Compound, Space group, System, Theory, Remark, Principal ¹⁷O hyperfine value (smallest in size) [MHz], Principal ¹⁷O hyperfine value (middle in size) [MHz], Principal ¹⁷O hyperfine value (largest in size) [MHz], Core-polarization part of the isotropic ¹⁷O hyperfine coupling [MHz]
sapphire (Al2O3), -, "Ga_Al–Y_Al pair, charge -1, spin 1/2, about C1 symmetry, nucleus: O with 2 Al at 1.74 to 1.83 Å, 1 Ga at 2.04 Å and 1 Y at 2.20 Å, 2.04 Å from the atom with the most spin", DFT-HSE06, this charge is never the stable one, -152, -152, -210, 13.5
monoclinic ZrO2, P21/c, "Cd on Zr's site, charge -1, spin 1/2, about C1 symmetry, nucleus: O with 2 Zr at 1.99 to 2.06 Å and 1 Cd at 2.16 Å, 2.77 Å from the atom with the most spin", DFT-HSE06, this charge is never the stable one, -4.48, -4.61, -23.4, 5.28